With r2SCAN+rVV10, we obtain for the reaction Ru(tmm)(CO)3 → Ru(tmm)(CO)2* + CO (Ru(tmm)(CO)3 = tricarbonyl(trimethylenemethane)ruthenium) at a full inhibitor layer of HCOOH (bound by HCOOH + OH* → CHO2* + H2O; 4.1 per nm²), less one molecule per cell, on a-SiO<sub>2</sub> slab with 4.1 surface OH per nm² (1.45 nm² periodic slab model) (remark: one patch of a glass that a learned potential made; the slab has a lower form) a Bader net atomic charge of the reacting O at the saddle point of -1.67 e, a Bader net atomic charge of the reacting Ru at the saddle point of 0.85 e and a Bader net atomic charge of the reacting C at the saddle point of 1.15 e.